BaRh₂Ge₂ (barium rhodium germanide) (I4/mmm, No. 139) was studied in PBEsol, where its average DOS within approximately ±0.2 eV of the Fermi level equals 0.291 states/eV per atom. Within PBEsol, the (100) surface of CaCu2O3 (Pmmn) (6.1 Å film) is found to have an E_vac − EF of 4.0 eV. Ag2 Mg1 S3 Si1 Te1 (Cm, No. 8) was studied in r2SCAN, where its bulk modulus B equals 55 GPa. The (010) surface of Bi3InTe6 (Cmc21) (7.6 Å film) was studied in HISS, where its conduction band minimum below the vacuum level equals 4.2 eV. A (0001)-oriented surface of Mg-Ag compound MgAg₃ (P6₃/mmc, No. 194) (9.5 Å film) was studied in r²SCAN+SOC (remark: doubtful), where its average DOS within approximately ±0.2 eV of the Fermi level equals 0.327 states/eV per atom. A neutral B interstitial in Sr-Rh-Sn compound SrRhSn (P4/nmm, No. 129) (24-atom cell, from the pure elements) was studied in PBEsol, where its E_form equals 0.8 eV. the Fe-Pd-Ag compound Fe₂Pd₆Ag (C2/m, No. 12) was studied in HSE12s, where its total magnetic moment per atom equals 0.9 Bohr magnetons per atom. Within HSE06, a Cl-on-B substitution in YRh₃B₂ (yttrium rhodium boride) (P6/mmm, No. 191) (1 in 12) (remark: doubtful: the cell isn't fully relaxed) is found to have an average DOS within approximately ±0.4 eV of the Fermi level of 0.260 states/eV per atom. A neutral Al-site vacancy (site 1 of 2) in ordered YIn₁.₅Al₁.₅N₄ (P-4, No. 81) (32-atom cell, from the pure elements) was studied in r2SCAN, where its E_form equals 9.2 eV. Within r2SCAN, a (11-20)-oriented surface of Ru-Pt-Al compound RuPt₂Al₄ (R-3m, No. 166) (10.5 Å film) is found to have an average DOS within approximately ±0.2 eV of the Fermi level of 0.408 states/eV per atom. Within PBEsol, a Hg-on-Zn substitution (site 2 of 2) in ordered Cd₀.₄Zn₀.₆S (C2, No. 5) (1 in 9) is found to have a theoretical maximum bandgap in the neighbourhood of the Fermi energy of 1.335 eV and a theoretical energy gap between occupied and unoccupied states of 1.335 eV. An Ir-on-Ru substitution in Ti₄RuAlN₂ (titanium ruthenium aluminum nitride) (P-6m2, No. 187) (1 in 4) was studied in PBEsol+DMFT, where its max. long-lived d moment (PM state) equals 0.090 Bohr magnetons and its largest instantaneous d-electron local moment equals 1.548 Bohr magnetons. Bi substituting for Cr (site 2 of 2) in Cr2MoVO6 (R3) (1 in 8) was studied in LDA (remark: doubtful: it includes the strain energy of another functional's geometry), where its ΔE_sub equals 4.9 eV. BaNi₂Si (barium nickel silicide) (P6₃/mmc, No. 194) was studied in OFR2, where its average DOS within approximately ±0.2 eV of the Fermi level equals 0.743 states/eV per atom. Ga5 In2 P3 Sb4 (R3m, No. 160) was studied in LDA, where its theoretical energy gap between occupied and unoccupied states equals 0.000 eV. the Y-Ru-Zn compound YRuZn₄ (F-43m, No. 216) was studied in SOGGA11, where its average DOS within approximately ±0.4 eV of the Fermi level equals 0.631 states/eV per atom.